Calculated properties

| compound | case | functional | remark | solute segregation energy to the energetically preferred site from a substitutional site in bulk WSi<sub>2</sub> (negative if bound) [eV] |
|---|---|---|---|---|
| W substituting for Si at the (103)[010] symmetric tilt grain boundary in C11b WSi2 | one antisite atom per 1.00 nm² | RPBE | not checked against measurements | -1.80 |